Simulation summary

Crystal & Space group & Method & Remark & Result \\
\hline
MnPtTeO6 & P-31c, No. 163 & HSE06 & - & electronic permittivity 4.73; refractive index 2.17; birefringence 0.361; reflectance below the gap 0.137; electronic polarisability 14.1 Å³ per formula unit \\
Ba(AsF6)F & P-1 & r2SCAN & - & electronic permittivity 2.20; ionic permittivity 5.09; refractive index 1.48; birefringence 0.031; reflectance below the gap 0.038; electronic polarisability 8.60 Å³ per formula unit \\
SrZnTeO5 & C2/c & r2SCAN & - & electronic permittivity 3.61; ionic permittivity 7.96; refractive index 1.90; birefringence 0.054; reflectance below the gap 0.096; electronic polarisability 12.0 Å³ per formula unit \\
Na2UTe2O10 & C2/m, No. 12 & r2SCAN & - & electronic permittivity 3.55; ionic permittivity 6.66; refractive index 1.88; birefringence 0.264; reflectance below the gap 0.094; electronic polarisability 22.9 Å³ per formula unit \\
lithium platinum hydride Li2PtH6 & Fm-3m, No. 225 & r2SCAN & - & electronic permittivity 3.85; ionic permittivity 8.49; refractive index 1.96; birefringence 0.000; reflectance below the gap 0.105; electronic polarisability 8.71 Å³ per formula unit \\
Sr2Zn2O2TeSe & P3m1, No. 156 & r2SCAN & - & electronic permittivity 5.16; ionic permittivity 5.63; refractive index 2.27; birefringence 0.277; reflectance below the gap 0.151; electronic polarisability 24.4 Å³ per formula unit \\
calcium vanadium oxide Ca10V6O25 & P-6, No. 174 & HSE06 & - & electronic permittivity 3.21; refractive index 1.79; birefringence 0.015; reflectance below the gap 0.080; electronic polarisability 59.5 Å³ per formula unit \\
K2InCl5·H2O & Pnma & r2SCAN & has imaginary modes & electronic permittivity 2.59; ionic permittivity 4.78; refractive index 1.61; birefringence 0.041; reflectance below the gap 0.054; electronic polarisability 20.8 Å³ per formula unit \\
calcium zinc antimonide Ca2ZnSb2 & Cmc21, No. 36 & r2SCAN and r2SCAN+rVV10 & - & electronic permittivity 11.1; ionic permittivity 7.37; refractive index 3.33; birefringence 0.078; reflectance below the gap 0.290; electronic polarisability 25.5 Å³ per formula unit \\
barium terbium zinc oxide BaTb2ZnO5 & Pnma, No. 62 & HSE06 & - & electronic permittivity 4.03; refractive index 2.01; birefringence 0.019; reflectance below the gap 0.112; electronic polarisability 15.1 Å³ per formula unit \\
lanthanum manganese sulfide La3MnS6 & Cmc21, No. 36 & HSE06 & - & electronic permittivity 6.86; refractive index 2.62; birefringence 0.396; reflectance below the gap 0.200; electronic polarisability 40.9 Å³ per formula unit \\
Sr2NiMoO6 & I4/m & HSE06 & - & electronic permittivity 4.73; refractive index 2.17; birefringence 0.003; reflectance below the gap 0.137; electronic polarisability 16.1 Å³ per formula unit \\
strontium aluminum nitride Sr3Al3N5 & P-1, No. 2 & HSE06 & - & electronic permittivity 4.67; refractive index 2.16; birefringence 0.050; reflectance below the gap 0.135; electronic polarisability 21.2 Å³ per formula unit \\
Cs3Ti2Br9 & Cmc21 & r2SCAN+U+rVV10 and HSE06 & - & electronic permittivity 3.42; ionic permittivity 3.54; refractive index 1.85; birefringence 0.087; reflectance below the gap 0.089; electronic polarisability 49.6 Å³ per formula unit \\
calcium copper oxide CaCu2O3 & Cmmm, No. 65 & r2SCAN and HSE06 & - & electronic permittivity 4.76; ionic permittivity 6.88; refractive index 2.18; birefringence 0.581; reflectance below the gap 0.138; electronic polarisability 9.44 Å³ per formula unit \\
C2H14F2Fe2N2O10S2 & P-1, No. 2 & r2SCAN+U+rVV10 and HSE06 & - & electronic permittivity 2.44; ionic permittivity 3.38; refractive index 1.56; birefringence 0.028; reflectance below the gap 0.048; electronic polarisability 23.1 Å³ per formula unit \\